Computed values

Q: What does PBEsol give for BaTl2MoWO8 (R3m)?
A: The formation energy is -2.05 eV/atom.

Q: What does GFN1-xTB (tight binding) give for Ge3Si (R-3)?
A: The D(E) averaged from about 0.4 eV below to about 0.4 eV above EF is 0.222 states/eV per atom.

Q: What does HSE06 give for a (100)-oriented Hf₈C₂N₃ surface (C2/m, monoclinic) (film thickness 10.5 Å)?
A: The D(E) averaged from about 0.2 eV below to about 0.2 eV above EF is 0.428 states/eV per atom.

Task: estimate the r2SCAN result for a neutral vacant iron site (6-fold site) in Ce₄Fe₃B₆ (R3̄m, rhombohedral) (periodic cell with 52 atoms) (remark: doubtful).
Answer: D(E) averaged from about 0.4 eV below to about 0.4 eV above EF 0.949 states/eV per atom, spin polarization near the Fermi level -17.62 %, total magnetic moment per cell 6.472 μB and largest local spin magnetic moment μ_spin 3.072 μB